{"compound": "Al at the (11-22)[1-100] symmetric tilt grain boundary in hcp Ru", "system": "substituting for Ru 1.2 Å from the boundary plane, one solute atom per 0.95 nm²", "method": "DFT-r2SCAN", "remark": "this method missed its lab check", "segregation energy ΔE_seg from a bulk Ru substitutional site (negative if bound) [eV]": -0.18}
{"compound": "Ta at the coincidence interface of Ru(0001) with O-terminated α-quartz SiO2(0001)", "system": "substituting on the most open Ru site, one solute atom per 0.82 nm², matched at 13:4 surface cells, rotated by 13.9°, SiO2 strained by -0.9% and -0.9%", "method": "DFT-r2SCAN", "remark": "not checked against measurements; an idealized interface, with no sites tried inside the SiO2; a lower, rearranged form isn't counted", "segregation energy ΔE_seg from a bulk Ru substitutional site (negative if bound) [eV]": -2.20}